DFT results

Within DFT-r2SCAN, NaGdHgF6 (P3) (remark: the magnetic order is undecided) is found to have a magnetic moment of 0.78 μB/atom.
V2CuNa2F14 (P21/c) was studied in r2SCAN+U+rVV10 (remark: the magnetic order is undecided), where its magnetic moment equals 0.05 μB/atom.
Within DFT-r2SCAN, NbReCl6 (Fm-3m) is found to have a magnetic moment of 0.00 μB/atom.
Within r2SCAN+U, cobalt pyrovanadate (Fdd2) (remark: the magnetic order is undecided) is found to have a magnetic moment of 0.00 μB/atom.
CoO2 (Pbcn) was studied in r2SCAN+rVV10, where its magnetic moment equals 0.33 μB/atom.
HgK2F6 (Fm-3m) was studied in DFT-r2SCAN, where its magnetic moment equals 0.00 μB/atom.
Zn3RuY2 (P21/m) was studied in DFT-r2SCAN, where its magnetic moment equals 0.00 μB/atom.
Ra2BaUO6 (Fm-3m) was studied in DFT-r2SCAN, where its magnetic moment equals 0.00 μB/atom.
barium zinc fluoride (Cmc21) was studied in PBE0, where its magnetic moment equals 0.00 μB/atom.
Co2HTeO6 (P21) was studied in DFT-r2SCAN, where its magnetic moment equals 0.00 μB/atom.
Within DFT-r2SCAN, Ni3Ta2 (P4/mmm) is found to have a magnetic moment of 0.00 μB/atom.
Within DFT-r2SCAN, SnAuF6 (P-1) is found to have a magnetic moment of 0.00 μB/atom.
Within HSEsol, BiCaCs (P-62m) is found to have a magnetic moment of 0.00 μB/atom.
PdSrO3 (Pm-3m) was studied in DFT-r2SCAN, where its magnetic moment equals 0.10 μB/atom.
spherocobaltite (cobalt carbonate) was studied in r2SCAN+U+rVV10, where its magnetic moment equals 0.00 μB/atom.
Ga2SrN2 (P63/mmc) was studied in DFT-r2SCAN, where its magnetic moment equals 0.00 μB/atom.